aminated m-HfO2(001) with 3.8 bridging NH2/nm² and 3.8 bridging OH/nm², S atom (bonded to 2 H, and to Hf of the surface; donating an H bond to O) of intact adsorbed H2S, adsorption density 0.95 nm⁻²; r2SCAN+rVV10 (remark: the surface is metastable, as it has a lower form); shortest bond length S-H: 1.34 Å; longest bond length S-H: 1.37 Å; bond length S-Hf (to the surface): 3.07 Å; hydrogen-bond length from H to its acceptor (donated to O): 1.89 Å; height above the adsorbate-free surface's top heavy atom: 1.5 Å
reaction Co(tmeda)Cl2* → Co(tmeda)Cl* + Cl* on Si-terminated CoSi2(111) precovered with 8.1 Cl per nm², 1.49 nm² cell, tmeda: tetramethylethylenediamine; r2SCAN+rVV10//rev-vdW-DF2 (remark: the same calculation in rev-vdW-DF2 missed its lab check on clean surfaces' barriers; the barrier may be far too high, as the path may not begin at the reactant's lowest pose; the surface itself rearranges; only an estimate, as no saddle converged); energy of the transition state relative to the gas-phase reactant: 1.21 eV
short-circuited TaC(111)/Ga0.67Sc0.33N(0001)/TaC(111) capacitor with a wurtzite film and Ta-terminated electrodes, single-domain film of 8 cation layers, zigzag-chain ordering of the minority cation, abrupt interfaces, rocksalt TaC coherently strained to the film; LDA on r2SCAN+rVV10 geometries (remark: not checked against measurements); out-of-plane electric field in the film (negative if it opposes the polarization): -4.2 MV/cm
diniobium nitride (Nb2N) (space group #162), vacancy-assisted magnesium migration, on the Nb sublattice, in a pair with one Nb vacancy; PBEsol on r2SCAN geometries (remark: not checked against measurements; activation energies built on it missed their lab check); migration barrier (within the (001) plane): 3.34 eV; upper bound on the migration barrier (in all three dimensions): 3.76 eV; top of the highest hop in which the guest moves (above the lowest guest-vacancy pair): 1.53 eV